{"compound": "Ga₂Co₂Ge", "space_group": "P3̄m1, no. 164", "system": "(101̄0) surface, 3.4 Å thick film", "method": "r2SCAN", "specific surface energy [J m-2]": 1.89}
{"compound": "NiPtCoSi₃", "space_group": "R3m, no. 160", "system": "(112̄0) surface, 3.7 Å thick film", "method": "r2SCAN+rVV10", "remark": "doubtful: the cells may differ in a second way, such as a distortion that only some of them made, so their differences needn't come from the stated change", "specific surface energy [J m-2]": 1.87}
{"compound": "PtFeHf₂Sb₂", "space_group": "I4̄2d, no. 122", "system": "(110) surface, 8.8 Å thick film", "method": "LDA+U", "remark": "doubtful: it includes the strain energy of another functional's geometry", "specific surface energy [J m-2]": 1.93}
{"compound": "FeYF₆", "space_group": "Fm3̄m, no. 225", "system": "(001) surface, 12.3 Å thick film", "method": "r2SCAN", "specific surface energy [J m-2]": 0.65}
{"compound": "Mn2ZnC", "space_group": "P63/mmc", "system": "(10-10) surface, 4.9 Å film", "method": "PBEsol", "specific surface energy [J m-2]": 2.42}
{"compound": "Al₂BPAs₂", "space_group": "P3m1, no. 156", "system": "(112̄0) surface, 9.4 Å thick film", "method": "vdW-DF", "remark": "doubtful: it includes the strain energy of another functional's geometry", "specific surface energy [J m-2]": 0.38}
{"compound": "Sc₂Y₂CSb₂", "space_group": "I4/mmm, no. 139", "system": "(100) surface, 8.9 Å thick film", "method": "r2SCAN", "specific surface energy [J m-2]": 1.12}
{"compound": "Ag8As", "space_group": "I4/mmm", "system": "(100) surface, 13.0 Å film", "method": "PBEsol", "specific surface energy [J m-2]": 1.14}
{"compound": "ErAgSi", "space_group": "P-62m", "system": "(10-10) surface, 6.0 Å film", "method": "MACE-MPA-0 (machine-learned potential)", "specific surface energy [J m-2]": 1.46}
{"compound": "SrBa₂Ge₆", "space_group": "Immm, no. 71", "system": "(100) surface, 7.0 Å thick film", "method": "PBEsol", "specific surface energy [J m-2]": 0.68}
{"compound": "In2AlNP2", "space_group": "Imm2", "system": "(010) surface, 3.9 Å film", "method": "r2SCAN", "specific surface energy [J m-2]": 0.69}
{"compound": "InZnHf₂", "space_group": "P4/mmm, no. 123", "system": "(110) surface, 6.4 Å thick film", "method": "r2SCAN", "specific surface energy [J m-2]": 1.58}
{"compound": "Bi₂ZrHf₃As₂", "space_group": "P3m1, no. 156", "system": "(112̄0) surface, 3.9 Å thick film", "method": "WC", "remark": "doubtful: it includes the strain energy of another functional's geometry", "specific surface energy [J m-2]": 1.11}
{"compound": "AlPt₅", "space_group": "Cmmm, no. 65", "system": "(010) surface, 17.5 Å thick film", "method": "BEEF-vdW", "specific surface energy [J m-2]": 1.64}
{"compound": "Hf₄Sb₂AsP", "space_group": "P3̄m1, no. 164", "system": "(112̄0) surface, 5.7 Å thick film", "method": "HISS", "remark": "doubtful: it includes the strain energy of another functional's geometry", "specific surface energy [J m-2]": 1.55}
{"compound": "Ta2Nb2CrN5", "space_group": "I4mm", "system": "(110) surface, 4.3 Å film", "method": "MACE-MPA-0 (machine-learned potential)", "remark": "not the ground state", "specific surface energy [J m-2]": 1.45}